Computed values

Formula & Symmetry & Theory & Remark & Hole mass (harmonic mean over directions) [m_e] \\
\hline
monoclinic TlHI$_{2}$ & C2/c & r²SCAN+rVV10 & doubtful & 0.943 \\
orthorhombic calcium cadmium zinc selenide CaCdZn$_{2}$Se$_{4}$ & Pmm2 & DFT (PBEsol) & - & 0.762 \\
LaInTe2 & Amm2 & r2SCAN meta-GGA & - & 0.384 \\
monoclinic ordered Al$_{0.5}$Ga$_{0.5}$P$_{0.375}$As$_{0.5}$Sb$_{0.125}$ & Pm & DFT-LDA & - & 0.210 \\